Calculated properties

## Ti2Si2AsSe (P4mm)
a learned potential, which relaxed it where DFT didn't results
volume of the structure optimised with an ML potential alone: 15.73 Å³/atom
MLIP formation energy of the MLIP-relaxed structure: -0.755 eV per atom
energy above the convex hull after relaxation with a machine-learned potential alone: 30 meV atom⁻¹

## LuRu2Be3 (P6/mmm)
a learned potential, which relaxed it where DFT didn't results
volume of the structure optimised with an ML potential alone: 13.18 Å³/atom
MLIP formation energy of the MLIP-relaxed structure: -0.260 eV per atom
energy above the convex hull after relaxation with a machine-learned potential alone: 148 meV atom⁻¹

## Ti3Te (I4/mmm)
a learned potential, which relaxed it where DFT didn't results
volume of the structure optimised with an ML potential alone: 17.60 Å³/atom
MLIP formation energy of the MLIP-relaxed structure: -0.270 eV per atom
energy above the convex hull after relaxation with a machine-learned potential alone: 156 meV atom⁻¹

## Ca2OsH7 (Fmm2)
a learned potential, which relaxed it where DFT didn't results
volume of the structure optimised with an ML potential alone: 10.06 Å³/atom
MLIP formation energy of the MLIP-relaxed structure: -0.369 eV per atom
energy above the convex hull after relaxation with a machine-learned potential alone: 208 meV atom⁻¹

## La2Ag2I (P63/mmc)
a learned potential, which relaxed it where DFT didn't results
volume of the structure optimised with an ML potential alone: 29.33 Å³/atom
MLIP formation energy of the MLIP-relaxed structure: -0.571 eV per atom
energy above the convex hull after relaxation with a machine-learned potential alone: 92 meV atom⁻¹

## La2SnSbTe2 (P-4m2)
a learned potential, which relaxed it where DFT didn't results
volume of the structure optimised with an ML potential alone: 30.34 Å³/atom
MLIP formation energy of the MLIP-relaxed structure: -1.375 eV per atom
energy above the convex hull after relaxation with a machine-learned potential alone: 18 meV atom⁻¹

## ScBC (P-6m2)
a learned potential, which relaxed it where DFT didn't results
volume of the structure optimised with an ML potential alone: 8.81 Å³/atom
MLIP formation energy of the MLIP-relaxed structure: -0.673 eV per atom
energy above the convex hull after relaxation with a machine-learned potential alone: 15 meV atom⁻¹

## Rh2S3 (R-3c)
a learned potential, which relaxed it where DFT didn't results
volume of the structure optimised with an ML potential alone: 15.93 Å³/atom
MLIP formation energy of the MLIP-relaxed structure: -0.579 eV per atom
energy above the convex hull after relaxation with a machine-learned potential alone: 15 meV atom⁻¹

## BaCu2O2 (C2/m)
the learned potential PET-MAD, at its own relaxed structure and not DFT's results
volume of the structure optimised with an ML potential alone: 17.72 Å³/atom
MLIP formation energy of the MLIP-relaxed structure: -1.458 eV per atom
energy above the convex hull after relaxation with a machine-learned potential alone: 49 meV atom⁻¹

## K2CoP (Cmcm)
a learned potential, which relaxed it where DFT didn't results
volume of the structure optimised with an ML potential alone: 25.61 Å³/atom
MLIP formation energy of the MLIP-relaxed structure: -0.217 eV per atom
energy above the convex hull after relaxation with a machine-learned potential alone: 150 meV atom⁻¹

## SrRh2BP (I4mm)
a learned potential, which relaxed it where DFT didn't results
volume of the structure optimised with an ML potential alone: 16.61 Å³/atom
MLIP formation energy of the MLIP-relaxed structure: -0.760 eV per atom
energy above the convex hull after relaxation with a machine-learned potential alone: 40 meV atom⁻¹

## K2Nb2P2H (I4/mmm)
a learned potential, which relaxed it where DFT didn't results
volume of the structure optimised with an ML potential alone: 19.87 Å³/atom
MLIP formation energy of the MLIP-relaxed structure: -0.483 eV per atom
energy above the convex hull after relaxation with a machine-learned potential alone: 227 meV atom⁻¹

## NbIn3SiP (P4/nmm)
a learned potential, which relaxed it where DFT didn't results
volume of the structure optimised with an ML potential alone: 20.23 Å³/atom
MLIP formation energy of the MLIP-relaxed structure: -0.309 eV per atom
energy above the convex hull after relaxation with a machine-learned potential alone: 67 meV atom⁻¹

## MgPd4Al2Si (P4/mmm)
a learned potential, which relaxed it where DFT didn't results
volume of the structure optimised with an ML potential alone: 14.06 Å³/atom
MLIP formation energy of the MLIP-relaxed structure: -0.786 eV per atom
energy above the convex hull after relaxation with a machine-learned potential alone: 52 meV atom⁻¹

## ScNb3Mo2Ga4 (Amm2)
a learned potential, which relaxed it where DFT didn't results
volume of the structure optimised with an ML potential alone: 16.40 Å³/atom
MLIP formation energy of the MLIP-relaxed structure: -0.343 eV per atom
energy above the convex hull after relaxation with a machine-learned potential alone: 68 meV atom⁻¹

## TlBO2 (P21)
a learned potential, which relaxed it where DFT didn't results
volume of the structure optimised with an ML potential alone: 16.61 Å³/atom
MLIP formation energy of the MLIP-relaxed structure: -1.945 eV per atom
energy above the convex hull after relaxation with a machine-learned potential alone: 53 meV atom⁻¹

## BaPt2Al2 (I4/mmm)
a learned potential, which relaxed it where DFT didn't results
volume of the structure optimised with an ML potential alone: 20.69 Å³/atom
MLIP formation energy of the MLIP-relaxed structure: -0.896 eV per atom
energy above the convex hull after relaxation with a machine-learned potential alone: 18 meV atom⁻¹

## SiB4As3 (P-43m)
a learned potential, which relaxed it where DFT didn't results
volume of the structure optimised with an ML potential alone: 13.34 Å³/atom
MLIP formation energy of the MLIP-relaxed structure: 0.006 eV per atom
energy above the convex hull after relaxation with a machine-learned potential alone: 164 meV atom⁻¹

## MgZnMo3N5 (P-6m2)
a learned potential, which relaxed it where DFT didn't results
volume of the structure optimised with an ML potential alone: 9.70 Å³/atom
MLIP formation energy of the MLIP-relaxed structure: -0.581 eV per atom
energy above the convex hull after relaxation with a machine-learned potential alone: 29 meV atom⁻¹

## CaY5P4 (R-3m)
a learned potential, which relaxed it where DFT didn't results
volume of the structure optimised with an ML potential alone: 26.16 Å³/atom
MLIP formation energy of the MLIP-relaxed structure: -1.434 eV per atom
energy above the convex hull after relaxation with a machine-learned potential alone: 44 meV atom⁻¹

## K2NbO2F2 (I4/mmm)
a learned potential, which relaxed it where DFT didn't results
volume of the structure optimised with an ML potential alone: 15.21 Å³/atom
MLIP formation energy of the MLIP-relaxed structure: -2.801 eV per atom
energy above the convex hull after relaxation with a machine-learned potential alone: 81 meV atom⁻¹

## Mo2BH (Cmcm)
a learned potential, which relaxed it where DFT didn't results
volume of the structure optimised with an ML potential alone: 9.53 Å³/atom
MLIP formation energy of the MLIP-relaxed structure: -0.190 eV per atom
energy above the convex hull after relaxation with a machine-learned potential alone: 58 meV atom⁻¹

## CsPt3Tl4 (R-3m)
a learned potential, which relaxed it where DFT didn't results
volume of the structure optimised with an ML potential alone: 29.80 Å³/atom
MLIP formation energy of the MLIP-relaxed structure: -0.059 eV per atom
energy above the convex hull after relaxation with a machine-learned potential alone: 86 meV atom⁻¹

## Ca2Y5As5 (I4/mmm)
a learned potential, which relaxed it where DFT didn't results
volume of the structure optimised with an ML potential alone: 27.60 Å³/atom
MLIP formation energy of the MLIP-relaxed structure: -1.441 eV per atom
energy above the convex hull after relaxation with a machine-learned potential alone: 38 meV atom⁻¹

## TaHgPbBi (P4/nmm)
a learned potential, which relaxed it where DFT didn't results
volume of the structure optimised with an ML potential alone: 25.91 Å³/atom
MLIP formation energy of the MLIP-relaxed structure: 0.081 eV per atom
energy above the convex hull after relaxation with a machine-learned potential alone: 81 meV atom⁻¹

## RbLiTe (P63/mmc)
the learned potential PET-MAD, at its own relaxed structure and not DFT's results
volume of the structure optimised with an ML potential alone: 34.04 Å³/atom
MLIP formation energy of the MLIP-relaxed structure: -1.232 eV per atom
energy above the convex hull after relaxation with a machine-learned potential alone: 40 meV atom⁻¹

## HgNbO3 (C2/m)
a learned potential, which relaxed it where DFT didn't results
volume of the structure optimised with an ML potential alone: 17.04 Å³/atom
MLIP formation energy of the MLIP-relaxed structure: -2.100 eV per atom
energy above the convex hull after relaxation with a machine-learned potential alone: 39 meV atom⁻¹

## ScMgMo2C4 (R-3m)
a learned potential, which relaxed it where DFT didn't results
volume of the structure optimised with an ML potential alone: 10.81 Å³/atom
MLIP formation energy of the MLIP-relaxed structure: -0.060 eV per atom
energy above the convex hull after relaxation with a machine-learned potential alone: 224 meV atom⁻¹

## PdBe3 (I4/mmm)
a learned potential, which relaxed it where DFT didn't results
volume of the structure optimised with an ML potential alone: 9.70 Å³/atom
MLIP formation energy of the MLIP-relaxed structure: -0.329 eV per atom
energy above the convex hull after relaxation with a machine-learned potential alone: 71 meV atom⁻¹

## Ti2NbO3 (P-62m)
the learned potential PET-MAD, at its own relaxed structure and not DFT's results
volume of the structure optimised with an ML potential alone: 10.65 Å³/atom
MLIP formation energy of the MLIP-relaxed structure: -2.592 eV per atom
energy above the convex hull after relaxation with a machine-learned potential alone: 73 meV atom⁻¹

## La2ScSb3Te2 (I4/mmm)
a learned potential, which relaxed it where DFT didn't results
volume of the structure optimised with an ML potential alone: 29.46 Å³/atom
MLIP formation energy of the MLIP-relaxed structure: -1.313 eV per atom
energy above the convex hull after relaxation with a machine-learned potential alone: 58 meV atom⁻¹

## NaRh4Si6 (P-6m2)
a learned potential, which relaxed it where DFT didn't results
volume of the structure optimised with an ML potential alone: 14.33 Å³/atom
MLIP formation energy of the MLIP-relaxed structure: -0.507 eV per atom
energy above the convex hull after relaxation with a machine-learned potential alone: 101 meV atom⁻¹